Relaxed structures from a DFT study of the reaction MoO2Br2* → MoO2Br* + Br* on Si-terminated tetragonal MoSi2(112) precovered with 4.0 N(CH3)2 per nm²

They can include metastable forms and reference structures, such as a clean host or a free molecule. Learned potentials proposed many of the starting structures, and made any amorphous part.

A slab (C10H30Mo24N5Si60), relaxed in rev-vdW-DF2 with the first 48 atoms held:
129
Lattice="12.8556 0 0 -3.222 9.6417 0 0 0 25" pbc="T T F"
Si 3.178 3.18 6
Si 9.606 3.18 6
Si -0.039 6.394 6
Si 6.389 6.394 6
Si 3.172 9.608 6
Si 9.6 9.608 6
Si 5.609 2.397 6.673
Si 12.036 2.397 6.673
Si 2.392 5.611 6.673
Si 8.82 5.611 6.673
Si -0.825 8.825 6.673
Si 5.603 8.825 6.673
Mo 1.581 1.583 7.321
Mo 8.009 1.583 7.321
Mo 4.793 4.797 7.321
Mo 11.22 4.797 7.321
Mo 1.576 8.011 7.321
Mo 8.004 8.011 7.321
Si 3.982 0.769 7.968
Si 10.41 0.769 7.968
Si 0.765 3.983 7.968
Si 7.193 3.983 7.968
Si 3.977 7.197 7.968
Si 10.404 7.197 7.968
Si 3.196 3.199 8.641
Si 9.624 3.199 8.641
Si -0.02 6.413 8.641
Si 6.407 6.413 8.641
Si 3.191 9.627 8.641
Si 9.619 9.627 8.641
Mo 5.597 2.385 9.289
Mo 12.024 2.385 9.289
Mo 2.38 5.599 9.289
Mo 8.808 5.599 9.289
Mo -0.836 8.813 9.289
Mo 5.591 8.813 9.289
Si 1.57 1.571 9.937
Si 7.997 1.571 9.937
Si 4.781 4.785 9.937
Si 11.209 4.785 9.937
Si 1.564 7.999 9.937
Si 7.992 7.999 9.937
Si 4 0.787 10.609
Si 10.428 0.787 10.609
Si 0.784 4.001 10.609
Si 7.212 4.001 10.609
Si 3.995 7.215 10.609
Si 10.423 7.215 10.609
Mo 3.194 3.197 11.244
Mo 9.624 3.203 11.249
Mo -0.029 6.414 11.244
Mo 6.406 6.413 11.256
Mo 3.19 9.631 11.259
Mo 9.623 9.619 11.26
Si 8.828 5.619 11.841
Si 5.613 2.4 11.866
Si 12.051 2.393 11.874
Si 2.402 5.619 11.863
Si -0.812 8.828 11.869
Si 5.609 8.825 11.875
Si 7.997 1.587 12.749
Si 11.225 4.803 12.71
Si 7.986 8.03 12.749
Si 1.567 1.583 12.765
Si 4.775 4.79 12.765
Si 1.55 8 12.781
Mo 4.01 0.805 13.147
Mo 10.432 0.799 13.124
Mo 0.798 4.02 13.128
Mo 7.227 4.016 13.147
Mo 3.989 7.22 13.131
Mo -2.415 7.228 13.159
Si 3.121 3.188 13.823
Si 9.584 3.181 13.817
Si -0.068 6.386 13.831
Si 3.119 9.609 13.842
Si 6.313 6.439 13.851
Si 9.56 9.639 13.853
Si 8.744 5.759 14.277
Si 5.518 2.615 14.487
Si 11.927 2.664 14.481
Si 2.367 5.75 14.486
Si -0.848 8.982 14.491
Si 5.458 9.104 14.485
H 7.541 8.305 16.148
N 11.929 2.599 16.235
N 5.516 2.739 16.227
N 2.387 5.695 16.223
N -0.788 8.76 16.224
N 5.596 9.106 16.231
H 1.065 1.908 16.296
H 7.413 3.644 16.287
H 4.117 6.882 16.344
H 1.239 9.329 16.311
H 0.633 4.535 16.408
H 10.105 8.021 16.436
H 3.606 1.887 16.496
H 6.957 0.384 16.598
H 9.984 3.341 16.565
C 0.136 1.849 16.884
C -1.775 7.97 16.94
C 6.735 8.48 16.878
C 0.509 8.743 16.888
H -0.122 0.776 16.993
C 10.704 2.642 17.016
C 6.561 3.445 16.95
C 1.424 4.975 17.032
C 3.442 6.314 17
H -1.485 6.899 16.996
H 0.898 7.711 16.971
H 10.215 1.651 17.094
C 4.391 2.394 17.075
C 4.596 9.615 17.149
H 6.196 4.416 17.345
H 6.463 7.503 17.332
H 3.953 3.301 17.534
H 4.039 5.555 17.546
H 1.91 4.16 17.601
H 7.139 9.123 17.683
H 8.235 0.789 17.772
H 6.913 2.845 17.81
H 0.948 5.651 17.771
H 3.017 7.002 17.756
H 4.228 8.831 17.837
H 4.705 1.725 17.898
H 0.337 2.256 17.892
H 0.431 9.168 17.905
H 10.926 3.002 18.037
H -1.889 8.349 17.972
